With PBE0-D3(BJ) on r2SCAN+rVV10 geometries, we obtain for the reaction Ti-O + H2 → Ti-H + H-O of one molecule with one Ti-O bond in TiO2 (amorphous) (one representative bond, d(Ti–O) = 1.92 Å, forming ∠Ti–O–Ti = 102° and 160°, attacked Ti bound to 6 O, leaving O to 3 Ti) (remark: barely checked against measurements; a learned potential made the glass; probably about 0.2 eV too low, to judge by coupled cluster on molecules; the search is unsure in glasses with a metal; reducing the cations instead may be far more favourable; the attacked bond doesn't fully break) a transition-state energy relative to the gas-phase molecule and pristine glass of 2.12 eV and a ΔE‡ relative to the molecule's lowest minimum beside the bond of 1.74 eV. Calculations on the reaction NH3(g) → NH2* + H* (dissociative adsorption; NH2 goes to the Ga atom and H to the N atom) at two bonded surface atoms (bare Ga and bare N) on clean In0.25Ga0.75N(10-10) (1.39 nm² cell) with rev-vdW-DF2//r2SCAN+rVV10 (remark: r2SCAN+rVV10 missed its lab check on barriers; one random arrangement of the alloy) yield an activation energy from the adsorbed state of 0.84 eV, a transition-state energy relative to the separated reactants of -0.64 eV and a reverse reaction barrier of 1.17 eV.